| Crystal | Symmetry | Theory | Result |
|---|---|---|---|
| In2CrZr2Se6 (indium chromium zirconium selenide) | #12 | r²SCAN+rVV10 | In 5s electron count per atom (filled states) 1.8; VBM-referenced center of mass of the occupied In 5s partial DOS -4.02 eV; In 5p electron count per atom (filled states) 1.0; Cr 3d electron count per atom (filled states) 4.8; VBM-referenced center of mass of the occupied Cr 3d partial DOS -2.41 eV; Zr 4d electron count per atom (filled states) 2.7 |
| TaLaN2S | #99 | r²SCAN shifted to the HSE06 gap | calculated excess of the optical onset over the energy gap 0.67 eV; photon energy hν at the 10 per micron onset of direct absorption 2.86 eV; direct absorption coefficient at 589 nm 0.40 per μm; ideal solar conversion efficiency of a 0.5 micron thick PV cell without phonon-assisted absorption 13.8 % |
| Cr4O2SeS | #6 | r2SCAN meta-GGA | Cr 3d electron count per atom (filled states) 4.6; VBM-referenced center of mass of the occupied Cr 3d partial DOS -1.92 eV; O 2p electron count per atom (filled states) 5.1; VBM-referenced center of mass of the occupied O 2p partial DOS -5.45 eV; Se 4p electron count per atom (filled states) 4.8; VBM-referenced center of mass of the occupied Se 4p partial DOS -4.12 eV |
| Y3RhPt2In3 | P-62m | r2SCAN meta-GGA | absorptive part of the interband relative permittivity at 3 eV 11; absorptive part of the interband relative permittivity at 5 eV 8.6 |